Compound; Case; Method; Remark; Result
the gas-phase dissociation NClBr⁺ → NBr⁺ + Cl; -; ωB97M-V//ωB97X-D3(BJ); not checked against measurements; fragmentation energy at 0 K 2.77 eV
hydrogen-covered GaN(0001); reaction H* → H(g) (desorption of a radical) at a surface Ga atom, 0.75 ML H coverage, 1.05 nm² surface cell; ωB97M-V//r2SCAN+rVV10; not checked against measurements; desorption energy 3.74 eV
ion-pair production in the gas phase (e + ZrF(OH)2 → Zr(OH)2⁺ + F⁻ + e); -; r2SCAN-D4//ωB97X-D3(BJ); not checked against measurements; thermochemical threshold at 0 K 9.76 eV
AlN(10-10), with one F on each top Al and one H on each top N, after replacing 3.2 N per nm² by 3 F each; lateral cell area of 0.93 nm²; r2SCAN+rVV10; a rebuilt layer, which a real surface needn't reach; "average Bader charge before modification on lifted surface Al bonded to 3 added F 2.53 e; average Bader charge after modification on lifted surface Al bonded to 3 added F 2.64 e"
I⁺ fragment ion production via e⁻ + SeHI → SeH + I⁺ + 2e⁻ in the gas phase; -; ωB97M-V//ωB97X-D3(BJ); not checked against measurements; thermochemical threshold at 0 K 11.92 eV
clean (100) face of TiN versus amorphous Si3N4 carrying 4.3 NH2 and 4.3 NH groups per square nanometer; "initial uptake of tricarbonyl(2,3-dimethylbutadiene)ruthenium after the inhibitor butanethiol (100 Pa; a layer with a one-molecule gap in each cell wherever it stays), under 10 Pa of precursor"; transition-state theory on r2SCAN+rVV10 (no better than guessing on published processes); "this method missed its lab check on sticking probabilities; first steps on ideal surfaces, not a film's selectivity; one patch of a glass that a learned potential made; the slab has a lower form; this approach missed its lab check on selectivity; uptake on TiN(100) is rough"; "log10 of the uptake rate ratio, TiN(100) versus Si3N4, 150 °C -17.2; log10 of the uptake rate ratio, TiN(100) versus Si3N4, 250 °C -14.5; log10 of the uptake rate ratio, TiN(100) versus Si3N4, 350 °C -12.7"
V_O in low-density a-InGaZnO4 (4.75 g/cm³); 168-atom supercell, sample 7, E_F at the CBM, referenced to ½O2; r²SCAN; "a learned potential made the glass; not checked against measurements"; formation energy of the most stable site plus percolation barrier for migration, charge +2 3.97 eV
the reaction RhCl(CO)2* → RhCl(CO)* + CO* on Rh(111) precovered with 11.9 H per nm²; 1.01 nm² cell; harmonic transition-state theory on optB88-vdW//rev-vdW-DF2; "the same calculation in rev-vdW-DF2 missed its lab check on clean surfaces' barriers; may be too fast, as any rise to the separated fragments isn't counted"; "log10(k_f/s⁻¹) at 200 °C 10.9; log10(k_f/s⁻¹) at 300 °C 11.2; log10(k_f/s⁻¹) at 400 °C 11.4; log10 γ (reaction probability per gas-phase collision with the surface, no blocking by the layer, 300 °C) 0.0"